Computed values

formula, system, functional, remark, "Gibbs energy of activation Δ‡G for TS1 measured from the isolated reactants (formation of the Si-O bond, 25 °C) [kJ/mol]"
"Si-N bond breaking by H2O (aqueous, Si3N4 cluster model SiF₃-N(SiH₃)₂)", "6 additional explicit water molecules, pure water, associative mechanism", r²SCAN-D4/SMD//B3LYP-D4, this method missed its lab check; the vibrations don't confirm a saddle, 34.7